[r2SCAN] tetragonal AsFeK [P4/nmm, No. 129]: average volume per atom = 23.1 Å³ per atom